First-principles data

At the one-shot HSE06 on r²SCAN+rVV10 orbitals and geometries level, an M-phase (P21/c) HfO2 (-111) film with 6 layers of metal ions and vacuum on both sides (bare, doped with 1 Al for Hf and 1 F for O per 44 Å² cell, dopants in the middle layers) (remark: not checked against measurements) shows a solution energy (taking up corundum and HF and giving off monoclinic HfO2 and H2O) of 0.575 eV per Al.